First-principles data

[PBEsol] Cd7ZnSeTe7 (Pmm2): hole effective mass (harmonic mean over directions) = 0.138 m_e, 50th-percentile optical transition energy = 4.069 eV, mixing energy relative to Zn8SeTe7 and Cd8SeTe7 in the Pmm2 structure = 10.69 meV atom⁻¹
[mBEEF] AlInY2N4 (Pm), neutral vacant In site (Vac_In), 32-atom supercell: calculated maximum bandgap in the neighbourhood of the Fermi energy = 0.786 eV, calculated occupied-unoccupied gap = 0.412 eV
[PBEsol] Rh3ScY2, (010) thin film, approximately 14 Å thick, {110} in cubic notation, with cobalt replacing the outermost rhodium: E_vac − EF = 3.32 eV
[PBEsol] SrTiF6 (strontium hexafluorotitanate), (110) thin film, about 9 Å thick, orientation given in the ordered crystal's axes, with bromine in place of the outermost fluorine: highest spin magnetic moment among all atomic sites = 0.250 Bohr magnetons